DFT results

1. ZrB₃ (No. 166): r²SCAN (remark: the crystal is unstable) energy liberated by reaction with solid Al 8.27 eV per Al atom
2. film of RbLuS₂(10-14) on tetragonal BaTiO₃(210): r²SCAN+rVV10 with HSE06 band edges Ev(RbLuS₂) - Ev(BaTiO₃) 1.09 eV, Ec(RbLuS₂) - Ec(BaTiO₃) 1.04 eV
3. Ga₀.₀₆₂₅In₀.₉₃₇₅As/In₀.₃₁₂₅Al₀.₆₈₇₅As₀.₇₅Sb₀.₂₅ heterojunction grown on GaSb(001): HSE06+SOC Ec(In₀.₃₁₂₅Al₀.₆₈₇₅As₀.₇₅Sb₀.₂₅) - Ec(In₀.₉₃₇₅Ga₀.₀₆₂₅As) 0.903 eV, Ev(In₀.₉₃₇₅Ga₀.₀₆₂₅As) - Ev(In₀.₃₁₂₅Al₀.₆₈₇₅As₀.₇₅Sb₀.₂₅) -0.0395 eV, computed band gap of Ga0.0625In0.9375As 0.241 eV, computed band gap of In₀.₃₁₂₅Al₀.₆₈₇₅As₀.₇₅Sb₀.₂₅ 1.10 eV
4. bilayer with PtSSe on top of phosphorene: HSE06 with r²SCAN's spin-orbit shift computed band gap of phosphorene 1.55 eV, computed band gap of PtSSe 2.11 eV
5. CoSn₂(101) grown on Ba₂PbO₄(001): r²SCAN+rVV10 (remark: this method failed a lab check: work of separation) ideal work of separation (W_sep) 0.904 J m-2
6. bilayer with BiClTe on top of GaS: r²SCAN+rVV10 binding energy between the layers 11.7 meV Å⁻², interfacial distance 3.61 angstrom, potential step due to the interface dipole 0.0227 eV
7. AlP₀.₉₃₇₅As₀.₀₆₂₅/ZnTe₀.₅S₀.₅ heterojunction grown on GaAs₀.₇₂P₀.₂₈(110): HSE06+SOC (remark: this method failed a lab check: barrier for electrons) Ec(ZnS₀.₅Te₀.₅) - Ec(AlAs₀.₀₆₂₅P₀.₉₃₇₅) 0.534 eV
8. PtSi(011) grown on LiF(100): r²SCAN+rVV10 (remark: this method failed a lab check: work of separation) ideal work of separation (W_sep) 0.290 J m-2